r²SCAN predicts that ordered Mg0.4Zn0.2Cd0.4S (Imm2, orthorhombic) has an E_f of -1.2 eV/atom.
HSE06 gives BaCuGaGe2 (I-4m2) (remark: doubtful: it includes the strain energy of another functional's geometry) an E_f of -0.4 eV/atom.
PBEsol gives La2PdIrMg4 (Amm2) an E_f of -0.5 eV/atom.
HSE06 gives ordered SnSe0.5S1.5 (R-3m, rhombohedral) an E_f of -0.4 eV/atom.
LDA predicts that ordered LiBr0.2I0.8 (I4/mmm, tetragonal) (remark: doubtful: it includes the strain energy of another functional's geometry) has an E_f of -1.5 eV/atom.
SCAN gives BiScLi2Te4 (P2/m, monoclinic) (remark: doubtful: it includes the strain energy of another functional's geometry) an E_f of -0.9 eV/atom.
PET-OMAD-S (machine-learned potential) predicts that Ag3BaSi (I4mm, tetragonal) has an E_f of -0.2 eV/atom.
MACE-MPA-0 (machine-learned potential) predicts that Ba2P (I4_1/amd, tetragonal) has an E_f of -0.8 eV/atom.
PBEsol predicts that Fe2BaSb2 (I4/mmm, tetragonal) (remark: not the ground state) has an E_f of -0.2 eV/atom.
SCAN+rVV10 gives ordered InTeBr0.5I0.5 (Cm, monoclinic) an E_f of -0.6 eV/atom.
PET-OMat-S (machine-learned potential) gives SrPdNi4 (P-6m2) an E_f of -0.1 eV/atom.
PBEsol predicts that Al4P2AsSb (I-4) has an E_f of -0.4 eV/atom.